Computed values

We ran PBEsol on a Bi atom occupying a Nb lattice site (Bi(Nb)) in NbAu₂ [P6/mmm] (substituted fraction x = 1/9) (remark: doubtful) and found that its energy of substitution is 1.92 eV. When an In atom occupying a Zn lattice site (In(Zn)) (14-fold site) in Ir₄Zn₃Si [I4/mmm] (substituted fraction x = 1/12) is calculated with HSE06 (remark: doubtful), the energy of substitution is 0.39 eV. We ran HSE06 on Fr₂Na₃Br₅ (100) [C2/m] (13.2 Å slab) and found that its mean nearest-neighbour distance is 3.011 angstrom, its geometric slab thickness excluding atomic radii is 11.29 angstrom and its minimum interatomic distance is 2.737 angstrom. When Ba₂SrFe₂PbO₉ [P-3m1] is calculated with SevenNet-l3i5 (machine-learned potential), the compression modulus is 117 GPa. When Sn₄Ge₃C [P-43m] is calculated with AM05, the density of states within about 0.4 eV of the Fermi energy is 0.145 states/eV per atom. When WPt₈ (001) [I4/mmm] (3.9 Å slab) is calculated with r2SCAN+SOC, the electron work function is 5.53 eV. When a P atom occupying a Se lattice site (P(Se)) (site 2 of 2) in Ca₂MgSe₃ [Immm] (substituted fraction x = 1/15) is calculated with LDA (remark: doubtful: it includes the strain energy of another functional's geometry), the energy of substitution is 2.88 eV. We ran SCAN on ordered Mg₀.₂₅Cd₀.₇₅Te₀.₅Se₀.₅ [Cmm2] and found that its calculated bandgap energy is 1.27 eV. We ran MS1 on a neutral Ru-site vacancy (V(Ru)) in Y₃Ru₂Al₉ [Immm] (relative to the pure elements, supercell of 28 atoms) (remark: doubtful: it includes the strain energy of another functional's geometry) and found that its defect formation energy is 2.29 eV. When a Cl atom occupying a Te lattice site (Cl(Te)) (next to 2 Cd and 2 Zn) in ordered Cd₀.₅Zn₀.₅Se₀.₂₅Te₀.₇₅ [P-4m2] (substituted fraction x = 1/12) is calculated with HSE06, the energy of substitution is 0.83 eV. We ran rMS-RPBEl on a neutral V vacancy (site 1 of 4) in V15Pt [Pm-3m] (32-atom cell) and found that its density of states within about 0.4 eV of the Fermi energy is 1.228 states/eV per atom. We ran LDA on a Ru atom occupying an Al lattice site (Ru(Al)) in chalcopyrite AgAlS₂ (substituted fraction x = 1/10) and found that its total spin moment per cell is 1 μ_B and its maximum local spin moment is 0.626 μ_B. When a neutral As-site vacancy (V(As)) in Cs₄AsI [R-3m] (relative to the pure elements, supercell of 24 atoms) is calculated with r2SCAN+rVV10, the defect formation energy is 2.25 eV. We ran r2SCAN-L on a Tl atom occupying a Ga lattice site (Tl(Ga)) in Mg₆ZnGa [I4/mmm] (substituted fraction x = 1/5) (remark: doubtful) and found that its density of states within about 0.4 eV of the Fermi energy is 0.375 states/eV per atom. We ran vdW-DF3-opt1 on a (100) surface slab of CsAgBr₂ (thickness: approx. 10 Å) and found that its VBM depth below vacuum is 5.52 eV. When a neutral Li interstitial in InAl2BN4 [P-42m] (64-atom cell, from the pure elements) is calculated with LDA (remark: doubtful: it includes the strain energy of another functional's geometry), the defect formation energy is 0.90 eV. We ran HSE06 on Pt substituting for Pd (5-fold site) in MgPd4Sn2 [R-3m] (1 in 16) and found that its density of states within about 0.4 eV of the Fermi energy is 0.375 states/eV per atom. When Zn substituting for Ga in Na3GaI4 [I4/mmm] (1 in 4) is calculated with PET-OMat-S (machine-learned potential), the energy of substitution is 0.92 eV. We ran LDA on MgZn₅O₆ (100) [C2/m] (12.8 Å slab) and found that its calculated direct band gap is 1.014 eV. We ran r²SCAN on a neutral Sn vacancy in Ag5InSn [P4/mmm] (28-atom cell, from the pure elements) (remark: doubtful) and found that its defect formation energy is 0.94 eV. We ran r²SCAN on a nanosheet of TaMo₃Se₈ [Pm] (2L) and found that its electron work function is 5.50 eV. When ordered PbS₀.₅Te₀.₅ (001) [C2/m] (21.5 Å slab) is calculated with PBEsol, the VBM depth below vacuum is 4.08 eV. We ran PBEsol on a Cd atom occupying an Al lattice site (Cd(Al)) in W₃Al [Pm-3n] (substituted fraction x = 1/8) and found that its energy of substitution is 2.19 eV. We ran PBEsol on Cd4HgO5 [I4/m] and found that its volume per atom is 13.3 Å³ per atom. We ran PBEsol on Rh substituting for Ir in Rb3IrO4 [I4/mmm] (1 in 4) and found that its energy of substitution is 1.10 eV. When a neutral N interstitial defect (Nᵢ) in Co₂NiAl₃ [P4/mmm] (simulation box of 24 atoms) is calculated with r²SCAN, the largest displacement of a host atom is 0.398 angstrom. When the (110) surface of SrPdTe [I41md] (4.7 Å film) is calculated with HSE06, the calculated bandgap energy is 1.13 eV. When a Be atom occupying a Sn lattice site (Be(Sn)) in pyrite-type SnO₂ [Pa-3] (substituted fraction x = 1/16) is calculated with HSE06, the calculated E_LUMO − E_HOMO is 1.737 eV, the total spin moment per cell is 2 μ_B and the maximum local spin moment is 0.800 μ_B. When AuInTe₂ [Pccm] is calculated with rVV10, the VRH shear modulus G is 10.43 GPa, the Young's modulus (Voigt–Reuss–Hill average) is 26.76 GPa and the Poisson's ratio (Voigt–Reuss–Hill average) is 0.283. We ran PBEsol+DMFT on a (110) surface slab of Zr₃Ti₂Zn (approx. thickness 9 Å, Hf instead of the outermost Ti) and found that its maximum dynamically screened moment of a d shell in the paramagnetic state is 0.155 μ_B, its maximum instantaneous local moment of a d shell is 1.622 μ_B and its quasiparticle mass renormalization is 1.033. When a neutral B interstitial defect (Bᵢ) in Ca₃YAl₈ [P3m1] (simulation box of 36 atoms) is calculated with rSCAN, the density of states within about 0.4 eV of the Fermi energy is 0.441 states/eV per atom. We ran r²SCAN on Sc substituting for Hf (13-fold site) in Hf5Te4 [I4/m] (1 in 15) and found that its energy of substitution is -0.69 eV.